DFT results

We ran Boltzmann equation in r²SCAN on Cu₂AlS₃ (Cc) (remark: without scattering by electrons; metallic, and in good metals electrons carry most of the heat; the lattice part leaves out scattering by electrons, so may be too high) and found that its lattice thermal conductivity anisotropy ratio κ_max/κ_min at 300 K (BTE, r2SCAN) is 1.19, its 300 K lattice thermal conductivity (LTC) in the lowest-κ direction from r2SCAN Boltzmann transport calculations is 10.04 W/(m K) and its lattice thermal conductivity (κxx + κyy + κzz)/3 at 300 K in r2SCAN is 10.89 W/(m K).
We ran r²SCAN on Fe₃Co₄Ge (Im-3m) and found that its formation energy per atom is -0.20 eV atom⁻¹.
We ran r²SCAN on MgPd₇Au₄ (P4/mmm) (remark: with spin-orbit coupling) and found that its E_hull (compound itself excluded from the hull) is 41 meV/atom.
We ran HSEsol on CdAsP (I2₁2₁2₁) and found that its computed minimum direct band gap is 1.75 eV, its computed band gap with SOC is 1.17 eV, its density ρ is 5.25 g cm⁻³ and its E_hull (compound itself excluded from the hull) is 30 meV/atom.
We ran r²SCAN on HfZrO (P21/c) and found that its twice the first moment of the Eliashberg function α²F(ω) in r2SCAN is 172 meV², its ω_log (r2SCAN) is 19.9 meV and its Jd (clean limit) is 0.00 MA/cm².
When TaRhGe (Pnma) is calculated with r²SCAN+rVV10, the magnetization M is 0.00 μ_B/atom.
When Ti2Ta3Mo4 (P-3m1) is calculated with the Boltzmann equation for a metal (on r²SCAN's electron-phonon coupling, with PBEsol's spin-orbit correction), the electron λ_mfp(300 K) is 3.1 nm, the resistivity due to electron-phonon scattering at 300 K is 32.86 uOhm cm, the 300 K resistivity of 8-nm-wide square nanowires from r2SCAN, corrected for spin-orbit interaction where applicable is 38.7 uOhm cm, the electron Drude lifetime τD at T = 300 K from r2SCAN, with spin–orbit correction if any is 6.4 fs, the resistivity anisotropy ρ_max/ρ_min (r2SCAN, with any spin-orbit correction) is 1.16 and the ρph(300 K) along the best-conducting direction (r2SCAN, SOC-corrected where applicable) is 29.86 uOhm cm.
We ran r²SCAN on Zr₃GaN (Cmcm) and found that its computed Eg is 0.00 eV.